Simulation summary

According to ωB97M-V//ωB97X-D3(BJ), the gas-phase silylation IrCl3 + SiH2Cl2 → Ir(SiHCl2)Cl2 + HCl has a Eckart tunneling factor at the highest transition state (100 °C) of 1, a Eckart tunneling factor at the highest transition state (200 °C) of 1, a Eckart tunneling factor at the highest transition state (300 °C) of 1 and a Eckart tunneling factor at the highest transition state (400 °C) of 1.
According to ωB97M-V//ωB97X-D3(BJ), the gas-phase conversion of Al(CH3)2Cl to Al(SiCl3)(CH3)Cl via silylation by Si2Cl6 with release of SiCl3CH3 has a Eckart tunneling factor at the highest transition state (100 °C) of 1, a Eckart tunneling factor at the highest transition state (200 °C) of 1, a Eckart tunneling factor at the highest transition state (300 °C) of 1 and a Eckart tunneling factor at the highest transition state (400 °C) of 1.
At the ωB97M-V//ωB97X-D3(BJ) level, the gas-phase reaction MoCl3F3 + HCl → MoCl4F2 + HF shows a Eckart tunneling factor at the highest transition state (100 °C) of 1.2, a Eckart tunneling factor at the highest transition state (200 °C) of 1.1, a Eckart tunneling factor at the highest transition state (300 °C) of 1.1 and a Eckart tunneling factor at the highest transition state (400 °C) of 1.1.
According to ωB97M-V//ωB97X-D3(BJ), the gas-phase reaction AlCl2F + HCl → AlCl3 + HF has a Eckart tunneling factor at the highest transition state (100 °C) of 1, a Eckart tunneling factor at the highest transition state (200 °C) of 1, a Eckart tunneling factor at the highest transition state (300 °C) of 1 and a Eckart tunneling factor at the highest transition state (400 °C) of 1.
At the ωB97M-V//ωB97X-D3(BJ) level, the gas-phase protolysis Pt(MeCp)(CH3)3 + CH3C(O)OH → Pt(CH3C(O)O)(CH3)3 + MeCpH (MeCpH: 1-methylcyclopentadiene) shows a Eckart tunneling factor at the highest transition state (100 °C) of 4.5, a Eckart tunneling factor at the highest transition state (200 °C) of 2.5, a Eckart tunneling factor at the highest transition state (300 °C) of 1.9 and a Eckart tunneling factor at the highest transition state (400 °C) of 1.6.
According to ωB97M-V//ωB97X-D3(BJ), the gas-phase oxidative addition RhCp(CO) + H2S → RhHCp(SH)(CO) has a Eckart tunneling factor at the highest transition state (100 °C) of 1, a Eckart tunneling factor at the highest transition state (200 °C) of 1, a Eckart tunneling factor at the highest transition state (300 °C) of 1 and a Eckart tunneling factor at the highest transition state (400 °C) of 1.
At the ωB97M-V//ωB97X-D3(BJ) level, the gas-phase reaction MoCl5 + HBr → MoBrCl4 + HCl shows a Eckart tunneling factor at the highest transition state (100 °C) of 1.2, a Eckart tunneling factor at the highest transition state (200 °C) of 1.1, a Eckart tunneling factor at the highest transition state (300 °C) of 1.1 and a Eckart tunneling factor at the highest transition state (400 °C) of 1.1.
At the ωB97M-V//ωB97X-D3(BJ) level, the gas-phase ligand exchange RuCl4 + SiH2Cl2 → RuHCl3 + SiHCl3 shows a Eckart tunneling factor at the highest transition state (100 °C) of 1, a Eckart tunneling factor at the highest transition state (200 °C) of 1, a Eckart tunneling factor at the highest transition state (300 °C) of 1 and a Eckart tunneling factor at the highest transition state (400 °C) of 1.
At the ωB97M-V//ωB97X-D3(BJ) level, the gas-phase reaction Zr(CH3O)2Cl2 + CH3OH → Zr(CH3O)3Cl + HCl shows a Eckart tunneling factor at the highest transition state (100 °C) of 1, a Eckart tunneling factor at the highest transition state (200 °C) of 1, a Eckart tunneling factor at the highest transition state (300 °C) of 1 and a Eckart tunneling factor at the highest transition state (400 °C) of 1.
According to ωB97M-V//ωB97X-D3(BJ), the gas-phase protolysis AlH(CH3O)(CH3) + CH3OH → AlH(CH3O)2 + CH4 has a Eckart tunneling factor at the highest transition state (100 °C) of 1, a Eckart tunneling factor at the highest transition state (200 °C) of 1, a Eckart tunneling factor at the highest transition state (300 °C) of 1 and a Eckart tunneling factor at the highest transition state (400 °C) of 1.
At the ωB97M-V//ωB97X-D3(BJ) level, the gas-phase protolysis NbHCl4 + H2 → NbH2Cl3 + HCl shows a Eckart tunneling factor at the highest transition state (100 °C) of 1.1, a Eckart tunneling factor at the highest transition state (200 °C) of 1.1, a Eckart tunneling factor at the highest transition state (300 °C) of 1.1 and a Eckart tunneling factor at the highest transition state (400 °C) of 1.